Computed values

| Compound | Case | Theory | Result |
|---|---|---|---|
| dissociation of adsorbed Al(N(CH3)2)Cl2 into adsorbed Al(N(CH3)2)Cl and Cl on Al/Ir-terminated IrAl(110) | - | rev-vdW-DF2 | breaking Al-Cl bond distance at the TS 3.19 angstrom; absolute value of the transition-state imaginary frequency, frozen slab 56 cm^-1; net charge on the adsorbate at the saddle point (Bader partitioning) -0.16 e; ZPVE correction to the forward barrier height -0.02 eV |
| reaction Al(Me-amd)Cl2* → Al(Me-amd)Cl* + Cl* on Al-terminated θ-CuAl2(001) | Me-amd: N,N'-dimethylacetamidinate | rev-vdW-DF2 | breaking Al-Cl bond distance at the TS 3.76 angstrom; absolute value of the transition-state imaginary frequency, frozen slab 39 cm^-1; ZPVE correction to the forward barrier height -0.02 eV |